Calculated properties

Ba1 C2 Cd1 O6 in R-3m, No. 166 / DFT (PBEsol) / conduction-band effective mass: 0.64 m0
Al2 O8 Sb1 Ta1 in P2, No. 3 / r2SCAN+rVV10 / conduction-band effective mass: 0.80 m0
Cd1 Pb1 Se1 Te1 in Pmm2, No. 25 / PBE+D3(BJ) / conduction-band effective mass: 0.27 m0
S1 Se2 Te2 Zn5 in R3m, No. 160, uniaxially strained by -1.2% along [11-20] / DFT (PBE) (remark: doubtful: the differences between the cells may be largely numerical noise or rounding) / conduction-band effective mass: 0.09 m0
CoHfO3 in R-3 / DFT (PBE) (remark: doubtful: the gap is so narrow that the bands may be inverted) / conduction-band effective mass: 1.80 m0
Be2LuN2Cl in P-6m2 / mBJ / conduction-band effective mass: 1.11 m0
Hf1 La1 Na1 O6 Sn1 in I-4, No. 82, uniaxially strained by -1.6% along [110] / DFT (PBEsol) (remark: doubtful) / conduction-band effective mass: 0.62 m0
Ga1 In1 O6 Sc2 in R3, No. 146 / DFT (PBEsol) / conduction-band effective mass: 0.38 m0
Al3 As5 Ga3 Sb1 in Cm, No. 8, (001) plane strained biaxially by +2% / PBE+D3(BJ) / conduction-band effective mass: 0.05 m0
Pb1 Se1 Te1 Zn1 in P3m1, No. 156 / PW91 / conduction-band effective mass: 0.40 m0
ZrNBr, sheet, -2% biaxial strain in its plane / RPBE / conduction-band effective mass: 0.56 m0
ordered Ba0.25Sr0.75F2 in R-3m, No. 166, (0001) plane strained biaxially by +1% / DFT (PBEsol) / conduction-band effective mass: 0.50 m0
Hf1 O6 Pb2 Zr1 in P4/mmm, No. 123 / DFT (PBE) (remark: doubtful) / conduction-band effective mass: 0.27 m0
LuBiAl2O6 in R3, +1.2% biaxial strain in the (0001) plane / DFT (PBEsol) / conduction-band effective mass: 0.43 m0
Ag2 Bi2 Cs3 K1 in Pm, No. 6 / DFT (PBE) / conduction-band effective mass: 0.18 m0
ordered Ga0.75Al0.25P in P3m1, No. 156 / WC / conduction-band effective mass: 0.28 m0